formula & symmetry & case & functional & result & observed \\
\hline
HfMn$_6$Sn$_6$ & P6/mmm & - & r2SCAN & density 8.38 g/cm³; energy above competing phases 15 meV/atom; cohesive energy 3.56 eV/atom; states at Fermi level 0.77 per eV per atom & - \\
RuSi2 & Cmce & - & r2SCAN+rVV10 & density 6.28 g/cm³; energy above competing phases -47 meV/atom; cohesive energy 6.01 eV/atom & - \\
BaZnO2 & P3121 & - & r2SCAN+rVV10 & density 5.88 g/cm³; energy above competing phases 7 meV/atom; cohesive energy 4.71 eV/atom & - \\
LiSc(CN2)2 & Pbcn & - & r2SCAN+rVV10 & density 2.42 g/cm³; energy above competing phases -32 meV/atom; cohesive energy 5.94 eV/atom & - \\
Cl$_5$Cs$_2$Mn & P4/mmm & - & r2SCAN+U+rVV10 & density 3.20 g/cm³; energy above competing phases 4 meV/atom & - \\
Ca3GaO & Pm-3m & - & r2SCAN & density 3.15 g/cm³; energy above competing phases 14 meV/atom; cohesive energy 3.90 eV/atom; states at Fermi level 0.31 per eV per atom & - \\
AsNSr$_3$ & Pm-3m & - & r2SCAN & density 4.44 g/cm³; energy above competing phases 29 meV/atom; cohesive energy 3.68 eV/atom & - \\
lithium metathiogermanate & Cmc2$_1$ & - & r2SCAN & density 2.47 g/cm³; energy above competing phases -20 meV/atom; cohesive energy 3.68 eV/atom & - \\
Bi8OsSb3S16Br4 & C2/m & - & r2SCAN+rVV10 & density 6.63 g/cm³; energy above competing phases 63 meV/atom; cohesive energy 3.33 eV/atom & - \\
Ba16Al31SbO64 & P1 & - & r2SCAN & density 4.15 g/cm³; energy above competing phases 10 meV/atom; cohesive energy 6.21 eV/atom & - \\
AgAl$_5$S$_8$ & F-43m & - & r2SCAN & density 3.20 g/cm³; energy above competing phases 27 meV/atom; cohesive energy 4.30 eV/atom & Ag0.5Al2.5S4 (alloy, spinel, Fd-3m): density 3.26 g/cm³ (X-ray density) \\
BaCaP$_2$Zn & Cmc2$_1$ & - & r2SCAN+rVV10 & density 4.13 g/cm³; energy above competing phases -32 meV/atom; cohesive energy 3.82 eV/atom & - \\
MgNi$_4$O$_8$ & R-3m & - & r2SCAN+U & density 4.76 g/cm³; energy above competing phases 55 meV/atom & - \\
Pd18Ge9F & P-6 & no spin & r2SCAN & density 10.24 g/cm³; cohesive energy 4.45 eV/atom; states at Fermi level 0.305 per eV per atom & - \\
SrMg9In3 & C2/m & - & r2SCAN & density 3.40 g/cm³; energy above competing phases 32 meV/atom; cohesive energy 2.02 eV/atom; states at Fermi level 0.36 per eV per atom & - \\
Hf$_4$O$_{32}$PbSr$_{23}$ & Cmmm & - & r2SCAN & density 5.50 g/cm³; energy above competing phases 32 meV/atom; cohesive energy 5.79 eV/atom & - \\